Simulation summary

We ran rev-vdW-DF2//r²SCAN+rVV10 on the etch step (*O)SiF3 + NF3(g) → *ONF2 + SiF4(g) (NF3 breaking the last Si-O back bond; once the site has reacted with 2 HF) on amorphous SiO2 with 4.1 F per nm² (at the Si that starts bonded to F at 1.56, F at 1.57, F at 1.57 and O at 1.60 Å, whose 1.60 Å bond breaks, 1.45 nm² cell) (remark: not checked against measurements; one patch of a glass that a learned potential made; one site of one small amorphous model; the surface is metastable, as it has a lower form) and found that its energy of adsorption before reaction (negative = favourable) is -0.15 eV and its reaction energy from separated reactants to separated products is -0.41 eV. When the protonolysis reaction Al(NH₂)₂Cl(g) + NH₃(g) → Al(NH₂)₃(g) + HCl(g) is calculated with PBE0-D3(BJ)//ωB97X-D3(BJ), the enthalpy of reaction at 298 K is 82.5 kJ/mol. We ran PBEsol on r²SCAN+rVV10 geometries on an MFM capacitor at 0 V (ferroelectric: tetragonal P4mm PbTiO₃ (001), both electrodes: Cr (001)) (16 cation planes thick, ending in TiO2 below and PbO above, bcc Cr strained to fit the film, abrupt single-domain model) (remark: not checked against measurements; carriers spilled into the film in r2SCAN+rVV10, so barriers and fields reflect a pinned band edge, not the interface; sensitive to the k-mesh) and found that its ΦBn(P↑) − ΦBn(P↓), averaged over both interfaces is 0.21 eV. When the etch step (*Si)2SiCl2 + Cl(g) → (*Si)SiCl3 + *Si• (Cl• breaking the Si-Si back bond; once the site has reacted with 1 Cl2) on Si(111) with one Cl on each top Si atom (lateral cell area of 1.15 nm²) is calculated with rev-vdW-DF2//r²SCAN+rVV10 (remark: r2SCAN+rVV10 missed its lab check on barriers; an adsorbed atom starts beneath the surface; includes the strain of a crowded layer; its electronic state is in doubt; other bonds change too; semilocal DFT tends to lower or remove radicals' barriers), the backward reaction barrier is 2.22 eV.